{"formula": "an O vacancy with added S near the interface of amorphous SiO2 on monolayer MoS2", "case": "1.8 Å into the amorphous SiO2 from interface 1", "xc": "HISS", "remark": "one site in one model; includes a wider rearrangement of the stack; not checked against measurements", "binding energy (positive if bound) relative to a free S atom (Fermi level at the VBM of monolayer MoS2) [eV]": 4.66}
{"formula": "HfZrO4", "sg": "Pc", "case": "Ga on Hf's site next to Sc on Hf's site, polar orthorhombic phase, Hf and Zr in alternate (001) planes, charge -1, spin 1/2, about C1 symmetry, nucleus: Ga with 6 O at 1.98 to 2.06 Å, part of the defect, 2.0 Å from the atom with the most spin", "xc": "hybrid DFT (HSE06)", "remark": "this charge is never the stable one; the isotropic part lacks core polarization", "principal ⁶⁹Ga hyperfine value (smallest in size) [MHz]": -90.6, "principal ⁶⁹Ga hyperfine value (middle in size) [MHz]": -92.8, "principal ⁶⁹Ga hyperfine value (largest in size) [MHz]": -94.1}
{"formula": "NHNH* on Ir(100)", "xc": "RPBE//rev-vdW-DF2", "remark": "the same calculation in rev-vdW-DF2 missed its lab check", "adsorption energy (negative if bound) [eV]": -2.25, "formation energy (against NH3(g) and H2(g)) [eV]": 1.00}
{"formula": "BPSG oxide with atomic ratios B/Si = 3/14 and P/Si = 2/14 (simulation cell Si28B6P4O75)", "case": "reaction P=O + H2 → P(H)-OH of one molecule with one P=O bond, at one 1.46 Å bond picked as typical, with the attacked P bonded to 4 O, and the double bond's O to 1 P", "xc": "r2SCAN+rVV10", "remark": "barely checked against measurements; the glass is a bond-switching model; probably about 0.2 eV too low, to judge by coupled cluster on molecules", "transition-state energy (relative to the free gas and the empty glass) [eV]": 2.13, "activation barrier (from the molecule's lowest state beside the bond) [eV]": 2.23}
{"formula": "α-Ga2O3 (R-3c) with Ce on 3.12% of the Ga sites (1.3×10²¹ cm⁻³)", "case": "periodic array of neutral dopants, at the undoped r2SCAN lattice, no spin-orbit coupling", "xc": "HSE06 on r2SCAN geometries", "remark": "not checked against measurements", "dopant scattering potential for electrons (rms matrix element times cell volume, between states 0.70 Å⁻¹ apart and 1.31 eV from the band edge) [eV Å³]": 59}
{"formula": "tetragonal HfSiO4 (hafnium orthosilicate)", "sg": "I4_1/amd", "case": "B_Si–La_Hf, in its lowest form at each charge", "xc": "hybrid DFT (HSE06)", "remark": "not checked against measurements", "transition level above valence band (0/-1) [eV]": 1.62, "pressure coefficient of the transition level's height above the valence band (0/-1) [meV/GPa]": -9, "pressure coefficient of the transition level's depth below the conduction band (0/-1) [meV/GPa]": 34}
{"formula": "gas-phase dissociative ionization e⁻ + GaMe2(iPr-amd) → GaMe2⁺ + iPr-amd + 2 e⁻", "case": "iPr-amd: N,N'-diisopropylacetamidinato", "xc": "ωB97M-V//ωB97X-D3(BJ)", "remark": "not checked against measurements", "thermochemical threshold energy at 0 K [eV]": 10.16}
{"formula": "monoclinic zirconium oxide", "sg": "P2_1/c", "case": "Ga_Zr–Y_Zr, charge -2, atom: Ga with 6 O at 1.91 to 2.18 Å, part of the defect", "xc": "PBEsol ΔSCF on r2SCAN geometries", "remark": "such values missed their lab check, which had only other elements", "core-level Ga 2p binding-energy shift (relative to Ga on Zr's site at charge -1) [eV]": -0.25}
{"formula": "polar orthorhombic (Pca21) ZrO2 with Sn on 6.25% of the cation sites", "case": "(111) film at 0% biaxial strain, one quasi-random Zr30Sn2O64 cell, uniform polarization reversal with oxygen crossing the cation planes, through Pbcm", "xc": "HSE06 on r2SCAN+rVV10 geometries", "calculated band gap (at the transition state) [eV]": 5.33}
{"formula": "clean In0.5Ga0.5As(110) surface", "case": "etch step ClF3(g) → ClF (near the surface, with no covalent bond to it) + F (on 1 As) + F (on 1 In) (ClF3 breaking its Cl-F bond), 1.46 nm² cell", "xc": "RPBE//r2SCAN+rVV10", "remark": "not checked against measurements; a lower product lies off this path; the alloy is an ordered stand-in", "reaction energy (from the separated reactants to the product) [eV]": -3.67}
{"formula": "shorted capacitor of wurtzite Al0.67Sc0.33N (0001) on Al(111) and under Ru(0001)", "case": "8 cation planes thick, ordered alloy with zigzag chains of the rarer cation, fcc Al and hcp Ru strained to fit the film, abrupt single-domain model, polarized toward the top interface", "xc": "PBEsol on r2SCAN+rVV10 geometries", "remark": "not checked against measurements; an electrode reconstructed", "out-of-plane electric field in the film (negative if it opposes the polarization) [MV/cm]": 4.0}
{"formula": "amorphous In-Ga-Zn-O (In:Ga:Zn = 3:2:1)", "case": "O atom (neighbours Zn at 1.98 Å (which has 4 O), In at 2.11 Å (6 O), In at 2.12 Å (5 O), Zn at 2.21 Å (5 O)), defect-free, quenched sample 6, 1 eV broadening, energy scale calibrated to ZnO's measured peak", "xc": "LAK with a full core hole on r2SCAN geometries", "remark": "not checked against measurements; a learned potential made the glass", "peak cross-section of the O K-edge absorption (1st of 4 peaks) [Mb]": 0.81, "peak cross-section of the O K-edge absorption (2nd of 4 peaks) [Mb]": 0.82, "peak cross-section of the O K-edge absorption (3rd of 4 peaks) [Mb]": 0.52, "peak cross-section of the O K-edge absorption (4th of 4 peaks) [Mb]": 0.50}
{"formula": "bare (111)-oriented copper surface", "case": "C atom (bonded to 2 H, C and In) of intact adsorbed (3-dimethylaminopropyl)dimethylindium, coverage 1.14 per nm²", "xc": "r2SCAN ΔSCF on r2SCAN+rVV10 geometries", "remark": "its lab check passed, but had no case like this; partly dissociated, with a bond stretched by over 18%; at best metastable, as a reacted form is lower", "core-level C 1s binding energy (from the Fermi level, calibrated to one measured line) [eV]": 282.95}
{"formula": "monoclinic HfO2(-111) hydroxylated to 2.3 terminal OH/nm² and 2.3 bridging OH/nm²", "case": "reaction O-TaCl4* + H2O → O-TaCl3(OH)* + HCl (co-reactant's ligand exchange; following O-H* + TaCl5 → O-TaCl4* + HCl; the grafted Ta is bonded to two O of the surface), 1.31 nm² cell", "xc": "r2SCAN+rVV10", "remark": "not checked against measurements; includes a rearrangement of the surface; the reference surface relaxed to a lower form; the surface rearranged as it relaxed", "adsorption energy before reaction (negative if bound) [eV]": -1.49}
{"formula": "unsupported (101) thin film of I41/amd anatase TiO2 with a thickness of 6 metal-atom layers", "case": "2×1 cell, bare, doped with 1 Al for Ti and 1 F for O per 39 Å² cell, dopants in the outermost cation layer", "xc": "one-shot HSE06 on r2SCAN+rVV10 orbitals and geometries", "remark": "not checked against measurements; one-shot gaps come out too wide in this compound; the k-mesh can miss a band edge", "electron affinity (face near the dopants) [eV]": 4.34, "electron affinity (far face) [eV]": 4.26, "calculated band gap (counting any surface states) [eV]": 4.13}
{"formula": "amorphous In-Ga-Zn-O (In:Ga:Zn = 1:4:1)", "case": "Ga atom (with a share of the trapped electrons; neighbours O at 1.88, 1.90 and 1.91 Å; nearest metal Ga at 2.44 Å; 2.62 Å from the defect) at an O vacancy holding one H (charge -1; as H on metal; the missing O was bonded to 1 In, 2 Ga and 1 Zn; nearest metals Ga at 1.7 Å, Zn at 2.1 Å, In at 2.3 Å, Ga at 2.6 Å and Ga at 3.4 Å)", "xc": "DFT (r2SCAN)", "remark": "a learned potential made the glass; metals trap two of the electrons, and in HSE06 such forms are almost never as stable as charge +1; includes a lasting rearrangement of the glass", "gain of s electrons in the atom's sphere (relative to the same atom without the defect)": 0.17}
{"formula": "Mo(110) with no preadsorbed species", "case": "band of the up-and-down vibration of H bonded to three Mo (mixed with the in-plane vibration of H bonded to three Mo; one mode per cell) at the reacting site after the step NH2* → NH* + H* (earlier: NH2 is adsorbed alone), 1.1 nm² cell", "xc": "r2SCAN+rVV10", "remark": "such values missed their lab check in r2SCAN+rVV10; the product may have lower forms", "harmonic wavenumber [cm-1]": 1217, "harmonic wavenumber with D in place of H [cm-1]": 861}
{"formula": "amorphous InGaO_x (In/Ga = 1/2)", "case": "O atom (bonded to 1 In and 2 Ga; 2.79 Å from the defect) at an O vacancy (charge +2; the missing O was bonded to 1 In and 2 Ga; nearest metals Ga at 1.8 Å, In at 2.1 Å, Ga at 2.6 Å, Ga at 3.2 Å and In at 3.3 Å)", "xc": "HSE06 on r2SCAN geometries", "remark": "such values missed their lab check; a learned potential made the glass; includes a lasting rearrangement of the glass", "quadrupole coupling C_Q of ¹⁷O [MHz]": 5.71}
{"formula": "CCH2CHC on Rh(211) with 5.6 preadsorbed O atoms per nm²", "case": "1.07 nm² cell", "xc": "RPBE//rev-vdW-DF2", "remark": "the same calculation in rev-vdW-DF2 missed its lab check on clean surfaces; the layer rearranges into a higher form than its reference, and a lower one may exist; the search may have missed a lower arrangement of the layer", "formation energy (against CH4(g) and H2(g)) [eV]": 5.80, "change in adsorption energy from the clean surface (positive if weaker) [eV]": 0.75}
{"formula": "cubic Sc2O3", "sg": "Ia-3", "case": "F on O's site next to N on O's site, charge 0, atom: Sc with 1 N at 2.03 Å, 4 O at 2.03 to 2.21 Å and 1 F at 2.33 Å, 2.0 Å from the defect", "xc": "DFT (r2SCAN)", "Bader charge of Sc (ground state) [e]": 2.02, "change in the Bader charge of Sc (from the perfect crystal) [e]": -0.05}
{"formula": "cubic ScAl", "sg": "Pm-3m", "case": "vacancy-mediated migration of Fe, on Sc's site, paired with a vacancy of Sc", "xc": "DFT (r2SCAN)", "Bader charge of Fe (in the lowest state) [e]": -1.24, "magnetic moment of Fe (in the lowest state) [μB]": 2.49, "relaxation volume (in the lowest state) [Å³]": -21.0, "shortest Fe-Al distance (in the lowest state) [Å]": 2.61, "shortest Fe-Sc distance (in the lowest state) [Å]": 3.32}
{"formula": "amorphous InGaO_x (In/Ga = 1/5)", "case": "O atom (bonded to 3 Ga at 1.87 to 2.03 Å), defect-free, quenched sample 5", "xc": "r2SCAN with semicore states", "remark": "such values missed their lab check; a learned potential made the glass", "quadrupole coupling C_Q of ¹⁷O [MHz]": 5.38}
{"formula": "β-Si3N4(0001) terminated with 6.0 NH2 and 6.0 NH groups per nm²", "case": "reaction N-H* + N-Ti(OiPr)3* → (N)2Ti(OiPr)2* + iPrOH (later ligand exchange; following N-H* + Ti(OiPr)4 → N-Ti(OiPr)3* + iPrOH; the grafted Ti is bonded to one NH of the surface), 1.50 nm² cell", "xc": "transition-state theory on rev-vdW-DF2//r2SCAN+rVV10", "remark": "r2SCAN+rVV10 missed its lab check on barriers; may be largely strain; the products lie above the transition state", "log10 of the rate constant of crossing the barrier in s⁻¹ (100 °C)": -1.9, "log10 of the rate constant of crossing the barrier in s⁻¹ (200 °C)": 1.0, "log10 of the rate constant of crossing the barrier in s⁻¹ (300 °C)": 3.0, "log10 of the rate constant of crossing the barrier in s⁻¹ (400 °C)": 4.3}
{"formula": "aqueous cleavage of the Ge-H bond of Ge(GeH3)3-H (a cluster model of germanium) by acid hydrolysis with H3O⁺", "case": "3 further explicit waters, etchant at 1 mol/L, direct path with no adduct", "xc": "LC-ωPBE-D3(BJ)/SMD//B3LYP-D4", "remark": "this method missed its lab check; the change with temperature is unreliable; ωB97M-V's barriers for Ge and SiGe are far above those from measured etch rates", "log10 of the Eyring rate per bond in s⁻¹ (80 °C, 1 mol/L of etchant)": -10.8, "log10 of the Eyring rate per bond in s⁻¹ (160 °C, 1 mol/L of etchant)": -8.0}
{"formula": "gas-phase reaction Ru(C2H5)Cp(CO)2 + Si(NH2)4 → Ru(C2H5)(NH2)(CO)2 + Si(NH2)3(cyclo[CHCHCHCHCH])", "case": "second reactant: a molecular model of an amino group; surface modeled: silicon nitride", "xc": "transition-state theory with Eckart tunneling on ωB97M-V//ωB97X-D3(BJ)", "remark": "not checked against measurements; in ωB97M-V at 300 °C it's limited by the products' separation, so only an upper bound; another of the model's groups binds in the highest saddle, which may lie too low", "log10 of the reaction probability per collision (100 °C, high-pressure limit)": -33.9, "log10 of the reaction probability per collision (200 °C, high-pressure limit)": -26.3, "log10 of the reaction probability per collision (300 °C, high-pressure limit)": -21.5, "log10 of the reaction probability per collision (400 °C, high-pressure limit)": -18.8}
{"formula": "F-terminated α-Al2O3(0001) (10.2 F/nm²)", "case": "reaction Al(THF)* + THF(g) → Al(THF)2* at a top Al atom (originally bonded to 3 F and 3 O), in a rebuilt form of the surface, 1.37 nm² cell", "xc": "rev-vdW-DF2//r2SCAN+rVV10", "remark": "not checked against measurements; a state may be metastable; the surface has many rebuilt forms, and lower ones may exist", "reaction energy of the ligand's uptake [eV]": -0.33}
{"formula": "diffusion of the pair of substitutional Mo and a vacancy on Ni sites along the Σ5 (310)[001] symmetric tilt grain boundary in CsCl-type NiAl", "xc": "RPBE", "remark": "not checked against measurements", "segregation energy from the same defect in bulk NiAl (negative if bound) [eV]": -0.91}
{"formula": "reaction (Cp)* → cyclo[CCHCHCHCH]* + H* on Si-terminated HfSi(210) (axes b < c < a)", "xc": "r2SCAN+rVV10//rev-vdW-DF2", "remark": "not checked against measurements", "reaction energy (each species adsorbed separately) [eV]": -0.01}
{"formula": "short-circuited asymmetric capacitor of tetragonal BaTiO3 (001) (P4mm) on SrRuO3(001) with SrO termination, topped by Ag(001)", "case": "17 cation planes thick, ending in TiO2, cubic perovskite SrRuO3 and fcc Ag strained to fit the film, abrupt single-domain model, polarized away from the top interface, planes counted from the interface that the polarization points away from", "xc": "r2SCAN+rVV10", "remark": "not checked against measurements", "out-of-plane polar cation-anion offset in cation plane 13 [Å]": 0.15, "out-of-plane polar cation-anion offset in cation plane 14 [Å]": 0.13, "out-of-plane polar cation-anion offset in cation plane 15 [Å]": 0.15, "out-of-plane polar cation-anion offset in cation plane 16 [Å]": 0.14, "out-of-plane polar cation-anion offset in cation plane 17 [Å]": 0.11}
{"formula": "OOH on Ru(0001) with 5.9 preadsorbed CH3 per nm²", "case": "1.02 nm² cell", "xc": "RPBE//rev-vdW-DF2", "remark": "the same calculation in rev-vdW-DF2 missed its lab check on clean surfaces; an adsorbed state may be short-lived", "formation energy (against H2O(g) and H2(g)) [eV]": 3.71}
{"formula": "OH-covered bixbyite In2O3(111), bridging OH site density 3.4 per nm²", "case": "reaction O-H* + InI3 → O-InI2* + HI (first ligand exchange), 1.78 nm² cell", "xc": "HSE06-D3(BJ)//r2SCAN+rVV10", "remark": "r2SCAN+rVV10 missed its lab check on barriers; a barrierless path may exist; a lower path may exist; no saddle was found", "activation barrier (from the adsorbed state) [eV]": 2.32}
{"formula": "reduction of [TiF5(OH)]²⁻ by e⁻ and H⁺ to [TiF5(H2O)]²⁻ in water", "xc": "LC-ωPBE-D3(BJ)/SMD//B3LYP-D4 with no outer waters", "remark": "the same calculation in ωB97M-V/SMD missed its lab check; the method's mean absolute error on like measurements is 0.44 V", "standard reduction potential vs SHE [V]": -0.39}